Q: What does DFT (PBEsol) give for an atomically thin sheet of VSnS$_4$ (using the VSnSe$_4$ cell parameters)?
A: The density of states within about 0.2 eV of the Fermi energy is 0.484 states/eV per atom.

Task: estimate the DFT (PBE) result for ordered Cd$_{0.5}$Hg$_{0.5}$S$_{0.5}$Se$_{0.5}$ (space group R3m) (uniaxial [0001] strain of -0.5%).
Answer: average volume per atom 28 Å3/atom